Compound & Symmetry & System & Method & Result \\
\hline
monoclinic Pb₃Se₂Te & #12 & atomic ordering with Immm symmetry & r2SCAN meta-GGA & crystal density 8.021 g/cm³; mean nearest-neighbour (NN) spacing 3.099 Å \\
monoclinic YSc₂Al₃N₆ & #8 & - & MACE-MPA-0 (machine-learned potential) & volume per atom 13.2 Å^3/atom \\
trigonal MgZnO₂ & #156 & at 10 GPa & GGA-PBE & static dielectric constant ε0 7.0 \\
triclinic Li₅V₆O₁₂ & #2 & - & PBE+U & formation energy from the elements -2.48 eV/atom \\
CdF₂ & - & 2D sheet & PET-OMAD-S (machine-learned potential) & in-plane ⟨Y2D⟩ 39.15 N/m \\
monoclinic SrC₂N₂Se₂ & #15 & lattice fixed to that of SrC₂N₂S₂ & optB88-vdW & calculated lowest direct bandgap 3.360 eV \\
tetragonal Fe₂CoNi & #119 & under uniaxial strain of +2.4% in the [110] direction, other dimensions fixed & PET-OMat-S (machine-learned potential) & energy difference ΔE with respect to the unstrained lattice 5.702 meV per atom; uniaxial tensile stress (negative in compression) 6.522 GPa \\
rhombohedral Zn₂Si₂C₃ & #160 & - & revTPSS & DOS near EF (about ±0.2 eV) 0.158 states/eV per atom \\